Simulation summary

AlGa2 (space group C2/m); DFT-PBEsol; volume: 17 Å³/atom
V2TiSb (space group P42/mmc); rev-vdW-DF2; formation energy: -0.2 eV/atom
CdSiF6 (space group R-3); DFT-PBEsol; formation energy: -2.8 eV/atom
PbSrSb2O4Cl2 (space group Amm2); DFT-PBEsol (remark: doubtful); hole mass (harmonic mean over directions): 2.804 m_e
NbRb2CsSe3Te (space group Cm); hybrid DFT (HSE06); calculated band gap: 2.6 eV
YCuGe (space group P63mc); DFT (r2SCAN) (remark: doubtful); volume: 19 Å³/atom
AlNiCo2 (space group P4/mmm), -3% uniaxial deformation along [110]; HSE03; magnetic moment: 0.9 μB/atom
tin(IV) selenide (SnSe2) (space group I-42d), -4.5% uniaxial deformation along [110]; hybrid DFT (HSE06); lowest optical phonon at the zone centre (negative if imaginary): 40.34 cm⁻¹
Zn2Pt2Si (space group P-3m1), at the lattice parameters of Pt2Zn2Ge; r²SCAN+SOC; density of states within about 0.2 eV of the Fermi level: 0.320 states/eV per atom
PdMn (space group Cmmm); DFT (LDA) (remark: not the ground state); calculated band gap: 0.0 eV [measured: PdMn (P4/mmm): band gap 0 eV (metallic, no gap)]
SnAu2Ba2 (space group Immm); mBEEF; density of states within about 0.2 eV of the Fermi level: 0.287 states/eV per atom
La4Cu3Zn (space group P4/mmm), at 8 GPa; WC; volume: 21 Å³/atom
Zn6ZrLu (space group P-6m2); MACE-MPA-0 (machine-learned potential) (remark: doubtful: the cell is unstable against strain in DFT); bulk modulus: 77 GPa
TiNiAs (space group P63/mmc), on the lattice of HfNiAs; MS-PBEl; magnetic moment: 0.1 μB/atom
CuInGeS4 (space group I-4); optB88-vdW; formation energy: -0.6 eV/atom
InCdPS (space group R3m); PET-OMAD-S (machine-learned potential); volume: 25 Å³/atom
V2ScLuO8 (space group I-4m2); r²SCAN+D3(BJ)-ATM; formation energy: -3.2 eV/atom
InB4P4Sb (space group I-4); DD-r²SCANH; calculated band gap: 1.6 eV
LuSbO4 (space group C2/c); SevenNet-l3i5 (machine-learned potential); formation energy: -2.4 eV/atom
PbCdPAs (space group I212121); DFT (r2SCAN) (remark: without LO-TO splitting); highest zone-center phonon: 287 cm-1
CrB-type yttrium monosilicide (space group Cmcm), biaxial ε_∥ = +3%, (100) plane; vdW-DF3-opt2; density of states within about 0.2 eV of the Fermi level: 0.602 states/eV per atom; mean Fermi velocity: 3.982 10⁵ m/s; energy relative to the unstrained cell: 20.51 meV/atom; mean in-plane stress, positive in tension: 4.793 GPa
ScCdAgSe3 (space group Cm); hybrid DFT (HSE06); calculated band gap: 2.2 eV
Au2Sr3BaO4I2 (space group Cm); DFT (r2SCAN); mean distance from Ba to its 3 nearest neighbours: 2.561 Å; mean distance from Sr to its 3 nearest neighbours: 2.451 Å
TlZnF3 (space group Pm-3m); mBJ; electron effective mass: 0.54 m_e